Simulation summary

Compound, System, Functional, Remark, "O 1s core ionization energy (relative to the vacuum level of the surface with no adsorbate, calibrated using one experimental peak) [eV]", E_B(O 1s) − E_B(substrate O 1s) [eV]
OH-terminated α-cristobalite SiO2(101) bearing 4.9 single Si–OH groups per square nanometer, "surface O atom (bonded to Si, and to Sn of the adsorbate; 0.4 Å below the adsorbate-free surface's top heavy atom) beside the adsorbed product of the step O-Sn(NMe2)3* + NH3 → O-Sn(NH2)(NMe2)2* + HNMe2 (earlier: Sn(NMe2)4 binds at O-H and loses NMe2 as HNMe2), surface coverage 0.61 nm⁻²", HSE06 ΔSCF on r2SCAN+rVV10 geometries, "its lab check passed, but had no case like this; the product may have lower forms", 536.86, -1.10